Simulation summary

DD-r²SCANH with spin-orbit coupling run on Mg₅Li₂Ge₂Te₈ [P3̄m1, trigonal] finished: calculated energy gap = 1.6 eV
DFT-r2SCAN run on GaAc₃O₆ [Cmc2₁, orthorhombic] finished: electron band mass = 0.39 m_e
DFT-r2SCAN run on LiPtH [P4/mmm] finished: net magnetic moment μ = 0.0 Bohr magnetons per atom
r²SCAN with spin-orbit coupling run on Ta₂HSe₄ [R3m, rhombohedral] finished: average spin splitting at the Fermi level (r2SCAN) = 209 meV
r²SCAN+rVV10 run on SrRa₂Cl₆ [Immm, orthorhombic] finished: net magnetic moment μ = 0.0 Bohr magnetons per atom
DFT-r2SCAN run on Mg6Hg4Cd [Ibam] finished: net magnetic moment μ = 0.0 Bohr magnetons per atom
DFT-r2SCAN run on Ti₂RbO₂F₅ [Pmm2, orthorhombic] finished: mean atomic volume = 15 Å³/atom
DFT-r2SCAN run on TiZrC₂ [R3̄m, rhombohedral] finished: crystallographic density D_x = 5.83 g/cm³, energy above the convex hull of competing phases = 64 meV/atom, E_coh per atom = 7.33 eV/atom, total density of states (TDOS) at E_F = 0.13 per eV per atom
r²SCAN+rVV10 run on PtCsBr₃ [C2/m, monoclinic] finished: calculated energy gap = 1.8 eV
r²SCAN+rVV10 run on BaTlSe₂ [I4̄2m, tetragonal] finished: crystallographic density D_x = 6.94 g/cm³, energy above the convex hull of competing phases = 24 meV/atom, E_coh per atom = 3.85 eV/atom
DFT-r2SCAN run on SnZrO₄ [Pca2₁, orthorhombic] finished: modulus of elasticity in shear = 79.2 GPa, Young's modulus (Y) = 207 GPa
HSE06+D3 run on ZrSnSe3 [R3m] finished: net magnetic moment μ = 0.0 Bohr magnetons per atom
DFT-r2SCAN run on LuNa₃F₆ [P1̄, triclinic] finished: mean atomic volume = 12 Å³/atom
r²SCAN+rVV10 run on ZrGe2 [Cmcm] finished: net magnetic moment μ = 0.0 Bohr magnetons per atom
r²SCAN+rVV10 run on YLaAs₄ [Cc, monoclinic] finished: crystallographic density D_x = 6.19 g/cm³, energy above the convex hull of competing phases = 57 meV/atom, E_coh per atom = 4.65 eV/atom
a calculation of effective masses (r²SCAN on HSE06's structure, without spin-orbit coupling) run on Sn₂Ac₂RaGeO₁₀ [P4/mmm, tetragonal] finished: m_h* along the lightest direction = 1.34 m_e, energy separation between the highest and second-highest valence bands at the VBM k-point = 0.00 eV, minimum energy separation to the next conduction band for states near the CBM = 0.81 eV, closest approach in energy of the top valence band to the next lower band around the VBM = 0.00 eV
DFT-r2SCAN run on AlB2-type tantalum diboride finished: crystallographic density D_x = 12.30 g/cm³, energy above the convex hull of competing phases = 66 meV/atom, E_coh per atom = 7.42 eV/atom, total density of states (TDOS) at E_F = 0.31 per eV per atom [experiment: density 12.58 g/cm³, cohesive energy 502.9 kcal/mol (derived from the formation enthalpy)]
DFT-r2SCAN run on Al₄CuLaGe₂ [R3̄m, rhombohedral] finished: ΔE_f = -0.4 eV/atom
DFT-HSE06 run on Ta₂Bi₂PbO₉ [I4/mmm, tetragonal] finished: calculated minimum vertical gap between the valence and conduction bands = 3.95 eV
DFT-r2SCAN run on In₃SrGe [I4mm, tetragonal] finished: ΔE_f = -0.3 eV/atom
DFT-HSE06 run on PdMgTe [F4̄3m, cubic] finished: calculated energy gap = 0.0 eV
DFT-r2SCAN run on PtIrFe₂ [I4/mmm, tetragonal] finished: mean atomic volume = 14 Å³/atom
phonons alone in r²SCAN, at 300 K run on ZrScP₂ [R3̄m, rhombohedral] finished: r2SCAN electron mean free path at 300 K = 7.0 nm
r²SCAN+rVV10, averaged at 300 K run on CrSeBr [Pmmn] finished: ⟨m_h*⟩ = 0.23 m_e
Boltzmann equation in r²SCAN run on Sm2O2(SO4) [C2/c], temperature: 300 finished: lattice thermal conductivity (κ_xx + κ_yy + κ_zz)/3 at 300 K (r2SCAN, BTE) = 4.27 W/(m K), r2SCAN phonon thermal conductivity κ_ph in the direction of poorest heat conduction at 300 K = 2.67 W/(m K), κ_L,max/κ_L,min (r2SCAN, 300 K) = 2.0, mean phonon Γ/ω (r2SCAN, 300 K) = 1.5 %, coherence fraction κ_C/(κ_P + κ_C) at 300 K from r2SCAN BTE calculations = 7 %
anisotropic Eliashberg theory in PBEsol run on A15 Ti₃Sb finished: T_c obtained by solving the anisotropic Eliashberg equations = 19.5 K [experiment: superconducting temperature 5.8 K (A15)]
DFT-PBEsol run on Li₄H [Pm3̄m, cubic] finished: 300 K nanowire resistivity for a square cross section 8 nm on a side = 51.8 micro-ohm cm
r²SCAN, of the electrons alone, at long wavelengths run on anti-Ruddlesden–Popper Ba4As2O [I4/mmm] finished: optical anisotropy Δn = 0.101, optical refractive index = 2.770
DFT-HSE06 run on AuLuO₂ [R3̄m, rhombohedral] (remark: without LO-TO splitting) finished: top zone-centre optical mode = 670 cm⁻¹
DFT-r2SCAN run on Tc₂MoZr [Fm3̄m, cubic] finished: mean atomic volume = 16 Å³/atom
DFT-PBE run on V₂AlCoO₈ [Cm, monoclinic] finished: crystallographic density D_x = 4.00 g/cm³, energy above the convex hull of competing phases = 27 meV/atom, E_coh per atom = 5.86 eV/atom
isotropic Eliashberg theory in PBEsol run on RhLaSi₃ [I4mm, tetragonal] finished: superconducting T_c within the isotropic approximation to Eliashberg theory = 0.9 K [experiment: superconducting temperature 2.7 K (tI10 (BaNiSn3 type))]